Calculated properties

With AM05, we obtain for ordered Si0.25Ge0.75C in P-43m, no. 215 (uniaxial strain ε = +1% along [001]) a hole effective mass (harmonic mean over directions) of 0.477 m_0.

Calculations on ordered In0.5Al0.5N in R3m, no. 160 with revTPSS yield a hole effective mass (harmonic mean over directions) of 0.234 m_0.

Calculations on CdZnS2 in P3m1 (+1.5% biaxial strain in the (11-20) plane) with PBEsol+D3 yield a hole effective mass (harmonic mean over directions) of 0.412 m_0.

With PBE, we obtain for ZrSi3O8 in C2, no. 5 (remark: doubtful) a hole effective mass (harmonic mean over directions) of 3.849 m_0.

With WC+SOC, we obtain for B1 AgCl a hole effective mass (harmonic mean over directions) of 0.684 m_0.

With GFN1-xTB (tight binding), we obtain for W2MoS4Se2 in P3m1, no. 156 (+2% [0001] uniaxial strain, lateral dimensions fixed) a hole effective mass (harmonic mean over directions) of 0.908 m_0, an elastic strain energy of 1.475 meV/atom and an applied uniaxial stress (σ > 0 for tension) of 1.263 GPa.

Calculations on Al2PAs in R3m with PBE yield a hole effective mass (harmonic mean over directions) of 0.277 m_0, a Hill shear modulus of 43.33 GPa, a modulus of elasticity (Hill average) of 108.9 GPa, an elastic tensor component C11 of 140.3 GPa and an elastic tensor component C12 of 46.05 GPa.

With r²SCAN+rVV10, we obtain for Pb3HgTe4 in R3m, no. 160 a hole effective mass (harmonic mean over directions) of 0.412 m_0.

Calculations on ordered In0.5GaAl0.5O3 in R3, no. 146 (uniaxial strain ε = +1% along [1-100]) with PBEsol (remark: doubtful) yield a hole effective mass (harmonic mean over directions) of 2.592 m_0.

With LDA (VWN), we obtain for ordered Sn0.5Ge0.5S in Pmn21, no. 31 a hole effective mass (harmonic mean over directions) of 0.362 m_0.

Calculations on TlScSe2 in R-3m with rev-vdW-DF2 yield a hole effective mass (harmonic mean over directions) of 0.234 m_0.

Calculations on ordered Cd0.2Zn0.8Se in I-4m2, no. 119 (+2.4% biaxial strain in (001), no Poisson relaxation) with LDA yield a hole effective mass (harmonic mean over directions) of 0.175 m_0, an elastic strain energy of 11.39 meV/atom and an average of the two in-plane principal stresses (tension taken as positive) of 3.153 GPa.